Crystal & Method & Specific resistance AR [fΩ m²] \\
\hline
Ru (20$\bar{2}$1) GB with C interstitials at sites 1 and 2 & r2SCAN (our DFT code, on a learned potential's structure, mesh ang: 28, transmission mesh ang: 180) & 0.866 \\
O-doped Ru (10$\bar{1}$2) GB (interstitial site 1) & r2SCAN (CP2K, on a learned potential's structure, mesh ang: 28, transmission mesh ang: 130) & 0.73 \\
Σ5(210) grain boundary in Cu with substitutional S at the loose site & r2SCAN (our DFT code, on a learned potential's structure, mesh ang: 28, transmission mesh ang: 130) & 0.857 \\
form II of the (21$\bar{3}$0) grain boundary in Ru & r2SCAN (CP2K, on a learned potential's structure) & 1.036 \\
Σ9(114) interface in a bicrystal of copper & LDA (SIESTA, on a learned potential's structure, single-ζ) & 0.116 \\
Mo Σ13(510) grain boundary & LDA (SIESTA, unrelaxed, basis: double-ζ polarised, grid ry: 400, mesh ang: 28, reach ang: 12, transmission mesh ang: 130) & 0.543 \\